According to DFT (r2SCAN), melt-quenched amorphous Ge35Se31Te25Sb9 (remark: a learned potential made the glass) has an ε(0) of 28.1.
At the r²SCAN with HSE06's shift level, amorphous Si86Al14 oxynitride with 40% N (remark: a learned potential made the glass) shows a calculated optical gap E_opt from Tauc extrapolation of 5.63 eV and a n(633 nm) of 1.716.
At the r²SCAN with HSE06's shift level, melt-quenched amorphous Ta2O5-Bi2O3-Nb2O5 (25 mol% Bi2O3 and 25 mol% Nb2O5, balance Ta2O5) (remark: a learned potential made the glass) shows a calculated optical gap E_opt from Tauc extrapolation of 4.14 eV and a n(633 nm) of 2.175.
According to DFT (r2SCAN), melt-quenched amorphous Se50Sb20Ag15As15 (remark: a learned potential made the glass) has an ε(0) of 20.6.
According to r²SCAN with HSE06's shift, melt-quenched amorphous B0.4C0.26N0.29H0.05 (2.965 g/cm3) (remark: a learned potential made the glass; this method failed a lab check: refractive index) has a n(633 nm) of 2.437.
At the r²SCAN with HSE06's shift level, amorphous Ga20Ge16S50Se14 (remark: a learned potential made the glass) shows a n(1550 nm) of 2.262.
At the DFT (r2SCAN) level, melt-quenched amorphous SnO2-Ga2O3-In2O3-GeO2 (27 mol% GeO2, 17.6 mol% Ga2O3 and 17.6 mol% In2O3, balance SnO2) (remark: a learned potential made the glass) shows an ε(0) of 13.3.
At the r²SCAN+rVV10 level, melt-quenched amorphous As50Te37Sb13 (remark: a learned potential made the glass) shows a mass density (ρ) of 5.435 g cm⁻³, an elastic modulus of 22.5 GPa, an average coordination number of 2.72 and an energy of formation from the elements of 0.0948 eV/atom.